DFT results

## Mg5STe4 in R3m
MACE-MPA-0 (machine-learned potential) results
formation energy: -0.97 eV atom⁻¹